DFT results

Calculations on Ni3Pt (space group Pmmm, #47) (under uniaxial strain of +2.4% in the [010] direction, other dimensions fixed) with PET-OMat-S (machine-learned potential) yield a strain energy of 5.424 meV atom⁻¹ and a σ (uniaxial, tension positive) of 5.934 GPa. With PET-OMat-S (machine-learned potential), we obtain for FeHSe2 (space group Pnnm, #58) (+2% (001) biaxial strain) a strain energy of 7.200 meV atom⁻¹ and an avg. in-plane stress (+ = tension) of 3.780 GPa. With DFT (PBEsol), we obtain for famatinite (Cu3S4Sb) (+1.5% (001) biaxial strain) a strain energy of 1.980 meV atom⁻¹ and an avg. in-plane stress (+ = tension) of 1.146 GPa. Calculations on CdHg2Zn2Te5 (space group Imm2) (+0.75% uniaxial strain along [100]) with DFT (PBEsol) yield a strain energy of 0.256 meV atom⁻¹ and a σ (uniaxial, tension positive) of 0.348 GPa. With WC, we obtain for Al2GaIn2P5 (space group Cm, #8) (-2% (010) biaxial strain) a strain energy of 8.624 meV atom⁻¹ and an avg. in-plane stress (+ = tension) of -3.094 GPa. Calculations on AlGa2N3 (space group P3m1, #156) (-1.6% (10-10) biaxial strain) with DFT (PBEsol) yield a strain energy of 7.206 meV atom⁻¹ and an avg. in-plane stress (+ = tension) of -6.479 GPa. With PET-OMat-S (machine-learned potential), we obtain for GeSi3Ti2Zr2 (space group Pm, #6) (+2.4% (100) biaxial strain) a strain energy of 14.11 meV atom⁻¹ and an avg. in-plane stress (+ = tension) of 5.498 GPa. Calculations on As2K2Ni (space group Cmcm, #63) (+1.2% (100) biaxial strain) with DFT (LDA) yield a strain energy of 1.294 meV atom⁻¹ and an avg. in-plane stress (+ = tension) of 0.759 GPa.